DFT results

CoFeNi2 (P4/mmm, #123); r2SCAN meta-GGA; magnetic moment: 1.50 μB/atom
LiNaO4V2 (Cm, #8); r2SCAN+U; magnetic moment: 0.00 μB/atom